## Ta2N (P-3m1), free-standing 0.44 nm thick (10-10) film, 5 atomic layers, both faces Ta-terminated and cut 0.89 Å above the next Ta layer
r²SCAN results
relaxed interlayer spacing d_1,2 (layers numbered from the top): 0.588 angstrom
relaxed interlayer spacing d_2,3 (layers numbered from the top): 0.953 angstrom
relaxed interlayer spacing d_3,4 (layers numbered from the top): 0.953 angstrom

## Os (P6$_3$/mmc), free-standing 1.08 nm thick (0001) film, 5 atomic planes, ordered array of 7.7 N adatoms per nm² on the upper surface
r²SCAN results
relaxed interlayer spacing d_1,2 (layers numbered from the top): 2.131 angstrom
relaxed interlayer spacing d_2,3 (layers numbered from the top): 2.204 angstrom
relaxed interlayer spacing d_3,4 (layers numbered from the top): 2.159 angstrom